DFT results

TaNb2WCo12 [#156], vanadium replacing niobium (site 1 of 2), 1 of 6 replaced by GGA-PBEsol -> mean density of states in a window of roughly ±0.4 eV centred on E_F 0.987 states/eV per atom
Y3Ag3Al8 [#12], zinc replacing aluminum (Zn_Al) (5-fold site), 1 of 16 replaced by GGA-PBEsol -> mean density of states in a window of roughly ±0.4 eV centred on E_F 0.319 states/eV per atom
Nb6IrSn [#200], lead replacing tin (Pb_Sn), 1 of 4 replaced by HSE03 -> mean density of states in a window of roughly ±0.4 eV centred on E_F 0.861 states/eV per atom
PtTa2S6 [#12] by r2SCAN+D3(BJ) -> mean density of states in a window of roughly ±0.4 eV centred on E_F 0.099 states/eV per atom